With DFT (LDA), we obtain for In (R-3m) a D(E) averaged from about 0.4 eV below to about 0.4 eV above EF of 0.461 states/eV per atom.
With DFT (LDA), we obtain for TaFe (Pm-3m) (spins tetrahedral) a D(E) averaged from about 0.4 eV below to about 0.4 eV above EF of 1.179 states/eV per atom and a highest spin magnetic moment among all atomic sites of 0.775 μB.
Calculations on Nb4GaC3 (P63/mmc) (-0.8% biaxial strain in the (0001) plane) with DFT (r2SCAN) yield a D(E) averaged from about 0.4 eV below to about 0.4 eV above EF of 0.305 states/eV per atom, an energy relative to the unstrained structure of 2.459 meV/atom and a mean in-plane stress σ∥ (positive = tensile) of -3.734 GPa.
Calculations on WN (P63mc) (+1.6% biaxial strain in the (0001) plane, other dimensions held) with DFT (r2SCAN) yield a D(E) averaged from about 0.4 eV below to about 0.4 eV above EF of 0.355 states/eV per atom and a mean in-plane stress σ∥ (positive = tensile) of 12.14 GPa.
Calculations on Sr3NiBi2O9 (P-3m1) with DFT-PBEsol yield a D(E) averaged from about 0.4 eV below to about 0.4 eV above EF of 0.199 states/eV per atom.
Calculations on Y6In3O2 (I4/mmm) with DFT (LDA) yield a D(E) averaged from about 0.4 eV below to about 0.4 eV above EF of 0.583 states/eV per atom.
With DFT (r2SCAN), we obtain for Zr2WTi2C5 (R-3m) (at 8 GPa) a D(E) averaged from about 0.4 eV below to about 0.4 eV above EF of 0.224 states/eV per atom.
With DFT (r2SCAN), we obtain for HfTiTl4Al6 (Amm2) a D(E) averaged from about 0.4 eV below to about 0.4 eV above EF of 0.437 states/eV per atom and an energy relative to the ordered I-42m structure of -0.906 meV/atom.
With v2-sregTM, we obtain for WNb3S7Te (Pm) (+1.2% biaxial strain in the (001) plane) a D(E) averaged from about 0.4 eV below to about 0.4 eV above EF of 0.576 states/eV per atom.
With r2SCAN+SOC, we obtain for Zr2MnPt9 (P4/mmm) a D(E) averaged from about 0.4 eV below to about 0.4 eV above EF of 0.518 states/eV per atom, a highest spin magnetic moment among all atomic sites of 4.174 μB and a maximum absolute local orbital moment of 0.015 μB.
With r2SCAN+rVV10, we obtain for Al3B3N4As2 (P3m1) (-1.5% biaxial strain in the (0001) plane) a D(E) averaged from about 0.4 eV below to about 0.4 eV above EF of 0.093 states/eV per atom, an energy relative to the unstrained structure of 6.325 meV/atom and a mean in-plane stress σ∥ (positive = tensile) of -5.806 GPa.
With DFT-PBEsol, we obtain for Ir2Rh4Al3Ga3 (Pmmm) (+0.8% uniaxial strain along [100]) (remark: doubtful: the average over energy may be far from the value at the Fermi level itself, and can even change the other way) a D(E) averaged from about 0.4 eV below to about 0.4 eV above EF of 0.365 states/eV per atom.
With DFT-PBEsol, we obtain for Al4B2P5Sb (P3m1) (remark: doubtful) a D(E) averaged from about 0.4 eV below to about 0.4 eV above EF of 0.138 states/eV per atom.
Calculations on HfNi6Al (Amm2) with DFT (r2SCAN) yield a D(E) averaged from about 0.4 eV below to about 0.4 eV above EF of 0.779 states/eV per atom.
With DFT-PBEsol, we obtain for YSn3N4 (P6_3/mmc) a D(E) averaged from about 0.4 eV below to about 0.4 eV above EF of 0.103 states/eV per atom.
With LAK, we obtain for Ta4Nb7 (P-1) a D(E) averaged from about 0.4 eV below to about 0.4 eV above EF of 1.324 states/eV per atom.
Calculations on Y8Te3 (C2/m) (-1% biaxial strain in the (100) plane) with DFT-PBEsol yield a D(E) averaged from about 0.4 eV below to about 0.4 eV above EF of 1.058 states/eV per atom, an energy relative to the unstrained structure of 1.754 meV/atom and a mean in-plane stress σ∥ (positive = tensile) of -0.996 GPa.
With DFT-PBEsol, we obtain for MgCd2Sc6Al3 (C2/m) a D(E) averaged from about 0.4 eV below to about 0.4 eV above EF of 0.714 states/eV per atom, a Voigt–Reuss–Hill shear modulus of 40.28 GPa, an E_Hill of 102.5 GPa, an isotropic Poisson ratio (VRH) of 0.273, a longitudinal acoustic velocity (polycrystalline average) of 5.595 km s⁻¹ and a polycrystalline transverse sound velocity of 3.127 km s⁻¹.
With BEEF-vdW, we obtain for NiSiP2 (P-4m2) (P-4m2 order) a D(E) averaged from about 0.4 eV below to about 0.4 eV above EF of 0.413 states/eV per atom.
With hybrid DFT (HSE06), we obtain for YZnPb (P6_3/mmc) (-1.5% biaxial strain in the (11-20) plane) a D(E) averaged from about 0.4 eV below to about 0.4 eV above EF of 0.138 states/eV per atom.
Calculations on Sc10CoRu (P-1) with hybrid DFT (HSE06) (remark: doubtful: the average over energy may be far from the value at the Fermi level itself, and can even change the other way) yield a D(E) averaged from about 0.4 eV below to about 0.4 eV above EF of 0.606 states/eV per atom.
Calculations on Fe2Co2Pd5Au3 (Cm) with HISS yield a D(E) averaged from about 0.4 eV below to about 0.4 eV above EF of 0.228 states/eV per atom, an electron spin polarization in an energy window around EF of -18.26 % and a highest spin magnetic moment among all atomic sites of 3.546 μB.
Calculations on TiNbSi4 (C2/m) (+3% biaxial strain in the (001) plane, other dimensions held) with DFT (r2SCAN) yield a D(E) averaged from about 0.4 eV below to about 0.4 eV above EF of 0.419 states/eV per atom and a mean in-plane stress σ∥ (positive = tensile) of 8.293 GPa.
Calculations on Ni8AgAl3 (P-6m2) with HLE17 (remark: doubtful: the average over energy may be far from the value at the Fermi level itself, and can even change the other way) yield a D(E) averaged from about 0.4 eV below to about 0.4 eV above EF of 0.614 states/eV per atom.